Task: estimate the PET-OMat-S (machine-learned potential) result for zinc-blende ZnS (F-43m) (+3% uniaxial strain along [001]).
Answer: E$_{strain}$ 3.567 meV per atom and σ$_{uniaxial}$ (tensile > 0) 1.929 GPa

Q: What does vdW-DF give for cubic BaF2 (Fm-3m) (+2.4% uniaxial strain along [001])?
A: The E$_{strain}$ is 2.793 meV per atom and the σ$_{uniaxial}$ (tensile > 0) is 1.851 GPa.